Computed values

compound & system & functional & remark & E$_{seg}$ relative to a substitutional site in bulk Ir (negative if bound) [eV] \\
\hline
Ru in fcc Ir at the Σ = 11 symmetric tilt boundary, GB plane (113), rotation axis [1-10] & solute swapped for an Ir atom 2.3 Å from the plane of the boundary, one per 0.86 nm² of boundary area & DFT (r2SCAN) & this method missed its lab check & -0.01 \\